{"formula": "monoclinic HfO2", "case": "Y substituting for Hf adjacent to Ta substituting for Hf, charge 0, atom: Ta with 7 O at 1.91 to 2.21 Å, part of the defect", "xc": "r²SCAN ΔSCF", "remark": "such values missed their lab check, which had only other elements; the frozen core may make Ta's shifts 10 to 20% too large", "Ta 4f XPS chemical shift vs. Ta on the Hf site (q = +1) [eV]": -0.29, "Ta 4f initial-state CLS vs. Ta_Hf (q = +1) [eV]": -0.31, "core-hole screening contribution to the Ta 4f binding-energy shift with respect to substitutional Ta_Hf with charge +1 [eV]": 0.02}
{"formula": "2H-WSe2", "case": "Se vacancy adjacent to Ta substituting for W, 2H polytype, at the measured lattice, charge -1, atom: Ta with 5 Se at 2.54 to 2.57 Å and 2 W at 3.09 Å, part of the defect", "xc": "HSE06 ΔSCF on r²SCAN geometries", "remark": "such values missed their lab check, which had only other elements; the frozen core may make Ta's shifts 10 to 20% too large", "Ta 4f XPS chemical shift vs. Ta on the W site (q = -1) [eV]": 0.11}